Computed values

crystal & symmetry & functional & remark & CdCuF4–ZnCuF4 mixing energy (I4/mcm endmembers as reference) [meV atom⁻¹] \\
\hline
ordered Zn0.5Cd0.5CuF4 & #97 & SevenNet-0 (machine-learned potential) & doubtful: the cell and its end members may not have kept one structure & 4.698 \\